[r2SCAN] K2Al2SeSTe2 (C2): formation enthalpy = -1.1 eV per atom
[LDA] ZrWGe (Pnma), neutral helium interstitial, 24 atoms per supercell, pure elements as reference (remark: doubtful: it includes the strain energy of another functional's geometry): defect formation enthalpy ΔH_f = 3.5 eV